Calculated properties

1. WCr₃ [Fm3̄m], (110) facet, 10.3 Å film: HSE06 calculated bandgap energy 0.00 eV
2. Rb₂PdCl₃I [Amm2], (110) facet, 10.3 Å film: WC (remark: doubtful: it includes the strain energy of another functional's geometry) surface energy γ 0.14 J m⁻²
3. RuCo₂PtAl₄ [C2/m], Zn on the Co site (ZnCo), 1 in 8: r2SCAN (remark: doubtful) a-axis length 5.846 Å, lattice parameter b 11.51 Å, unit-cell edge length c 3.031 Å, average of the 8 shortest interatomic distances from the doping site 2.593 Å, volumetric strain based on volume per atom 1.929 %
4. Y₃C [R3̄m], (112̄0) facet, 5.3 Å film: rMS-RPBEl mean density of states in a window of roughly ±0.2 eV centred on EF 1.278 states/eV per atom